First-principles data

amorphous InGaO_x (In/Ga = 2/1), In atom (bonded to 6 O; 2.54 Å from the defect) at interstitial H (charge -1; as a hydroxyl; nearest metals In at 2.4 Å, In at 2.5 Å, In at 2.5 Å, In at 2.9 Å and Ga at 3.2 Å) | r²SCAN (remark: not checked against measurements; a learned potential made the glass; it may ionize in a larger cell; metals trap two of the electrons, and in HSE06 such forms are almost never as stable as charge +1; includes a lasting rearrangement of the glass; without the cell's charged background, about 0.2 eV higher per unit of positive charge; with the core hole its sign may differ) | initial-state In 1s binding-energy shift (relative to its element's mean in the defect-free film) 0.07 eV | initial-state In 1s binding-energy shift (relative to the same atom without the defect) -0.14 eV